Simulation summary

r²SCAN predicts that a neutral rhodium-on-tin antisite in YRh5SnP2 (P4/mmm, tetragonal) (36-atom supercell, referenced to the pure elements) has a defect formation energy of 2.8 eV.
PET-OMAD-S (machine-learned potential) gives Ti2CAs (R-3m, rhombohedral) (remark: doubtful: it relaxed to a cell whose proportions differ from the given one's by over 8%) a volume of 13 Å³ per atom.
r²SCAN predicts that La8Te11S (C2, monoclinic) has a mean electron mass of 0.51 electron masses.
r²SCAN predicts that an antimony atom occupying a selenium lattice site in CuAlSeTe (I2_12_12_1, orthorhombic) (1 out of 8) has a lattice constant a of 5.832 Å, a lattice constant b of 5.857 Å, a lattice constant c of 11.62 Å, a mean distance from the doped site to its 4 nearest neighbours of 2.569 Å and a change in volume per atom of 1.438 %.
PET-OMAD-S (machine-learned potential) predicts that Ge substituting for Sb in MgAgSb (I-4c2) (1 in 8) has a substitution energy of 0.4 eV.
HSE06 gives Sb substituting for Se (next to 1 Pt and 2 Ti) in TiPtS2Se2 (Pm) (1 in 8) (remark: doubtful: it includes the strain energy of another functional's geometry) a substitution energy of 1.3 eV.
r²SCAN gives RuNbO4 (R-3m, rhombohedral) a lattice constant a of 3.496 Å and a lattice constant c of 16.75 Å.
PBEsol predicts that Au substituting for Zn in ilmenite-type ZnSnO3 (R-3) (1 in 8) has a net spin moment of the cell of 0.926 μB and a largest spin moment on one atom of 0.406 μB.